Calculated properties

TASK gives interstitial H near the interface of HfO2 on Si(001) (3.7 Å into the Si from interface 1, the upper (001) face of Si against HfO2, bonded to 2 Si at charge +1, bonded to 1 Si at charge -1) (remark: one site in one model; a metastable level in HSE06; the same calculation in HSE06 missed its lab check) an Et − Ev (+1/0), Si of 0.64 eV.

HISS gives an N vacancy near the interface of Si3N4 on Si(111) (2.9 Å into the amorphous Si3N4 from interface 2, at a site bonded to 3 Si) (remark: one site in one model; a metastable level in HSE06; the same calculation in HSE06 missed its lab check) an Et − Ev (+1/0), Si of 1.38 eV.

HSE06 hybrid DFT gives a Si dangling bond (backed by three Si, a centre of the Pb family) near the interface of SiO2 on a Si(001) substrate (model #3) (distance from interface 1 into the Si: 0.9 Å) (remark: one site in one model; one charge is only metastable; this method failed its lab check) an Et − Ev (+1/0), Si of -0.01 eV, an E_CBM(Si) − ε(+1/0) of 1.14 eV, a (+1/0) charge transition level above the a-SiO2 VBM of 3.41 eV and a trap depth below the conduction band of amorphous SiO2, +1/0 transition of 4.06 eV.

r2SCAN meta-GGA gives an O vacancy near the interface of Hf0.5Zr0.5O2 on SiO2 on Si(001) (0.4 Å into the amorphous SiO2 from interface 3, the second interface of SiO2 with Hf0.5Zr0.5O2, at a site bonded to 1 Hf + 1 Si + 1 Zr) (remark: one site in one model; a metastable level in HSE06; not converged with the cell's size; the same calculation in HSE06 missed its lab check) an Et − Ev (+2/+1), Si of 0.49 eV.

TASK gives missing N atom near the interface of a Si4O5N2 film on Si(001) (2.1 Å deep in the a-Si4O5N2 layer measured from interface 1, bonded to 3 Si) (remark: one site in one model; the defect moves or rebonds away from this site; not converged with the cell's size; the same calculation in HSE06 missed its lab check) an Et − Ev (+1/0), Si of 0.49 eV.

TASK predicts that an undercoordinated Si atom (two bonds to Si, one to O, one dangling) near the boundary between the Si(001) substrate and its HfO2-on-nitrided-SiO2 dielectric (0.4 Å above the lower Si(001)/SiO2 interface, in the Si, interface 4) (remark: one site in one model; the same calculation in HSE06 failed its lab check) has an Et − Ev (0/-1), Si of 0.84 eV.

HSE06 hybrid DFT predicts that an Si2=N• dangling bond near the Si2N2O/Si(001) interface (z = 4.7 Å into amorphous Si2N2O, with z = 0 at interface 2) (remark: one site in one model; one charge is only metastable; this method missed its lab check) has an Et − Ev (0/-1), Si of -0.33 eV, an E_CBM(Si) − ε(0/-1) of 1.46 eV, a (0/-1) charge transition level above the a-Si2N2O VBM of 1.29 eV and a trap depth below the conduction band of amorphous Si2N2O, 0/-1 transition of 3.72 eV.